Calculated properties

[HSE] monoclinic HfO2 (P21/c), La on Hf's site next to W on Hf's site, charge +2, spin 1/2, about C1 symmetry, nucleus: Hf with 7 O at 2.00 to 2.57 Å, 2.19 Å from the atom with the most spin (remark: the isotropic part lacks core polarization): hafnium-177 hyperfine interaction tensor eigenvalue closest to zero = -24.6 MHz, intermediate-magnitude principal value of the ¹⁷⁷Hf hyperfine tensor = -26.5 MHz, largest-magnitude principal value of the ¹⁷⁷Hf hyperfine tensor = -28.2 MHz